Calculations on the neutral point defect V_Se (site 4 of 7) in Zn4Mg3Se7 (space group R3m, #160) (42-atom simulation cell) with HISS yield a calculated widest gap near the Fermi level of 2.585 eV and a calculated gap between filled and empty levels of 2.585 eV.

Calculations on the point defect Tl_K in ScLiK2Cl6 (space group I4/m, #87) (substitution level 1/10) with r²SCAN+rVV10 yield a calculated widest gap near the Fermi level of 4.227 eV and a calculated gap between filled and empty levels of 4.227 eV.

With HSE06, we obtain for the point defect C_N (site 2 of 8) in AlGa2In5N8 (space group P3m1, #156) (substitution level 1/24) (remark: doubtful: the run may have ended in a false, metastable or unconverged electronic or spin state) a calculated widest gap near the Fermi level of 0.829 eV, a calculated gap between filled and empty levels of 0.000 eV, a net spin moment of the cell of 0.000 μB and a largest spin moment on one atom of 0.000 μB.

With HSE06, we obtain for the neutral point defect V_O (site 3 of 3) in HfGe3O8 (space group C2/m, #12) (36-atom simulation cell) a calculated widest gap near the Fermi level of 2.997 eV and a calculated gap between filled and empty levels of 2.997 eV.

With HSE06, we obtain for the point defect Cl_S (site 2 of 3) in Pb6S5Te (space group P-3m1, #164) (substitution level 1/15) a calculated widest gap near the Fermi level of 0.840 eV and a calculated gap between filled and empty levels of 0.000 eV.

Calculations on the neutral point defect V_Te (site 2 of 3) in Al4Ga4Te3Se5 (space group P3m1, #156) (48-atom simulation cell) with HSE12 yield a calculated widest gap near the Fermi level of 0.725 eV and a calculated gap between filled and empty levels of 0.725 eV.

Calculations on the point defect In_Cd (site 1 of 2) in ordered Mg0.25Cd0.75Te (space group I-42m, #121) (substitution level 1/12) with PBE0 yield a calculated widest gap near the Fermi level of 1.119 eV and a largest spin moment on one atom of 0.218 μB.

Calculations on AlGaIn2As4 (space group I-42m, #121) with HSE06 yield a calculated widest gap near the Fermi level of 1.176 eV and a calculated gap between filled and empty levels of 1.176 eV.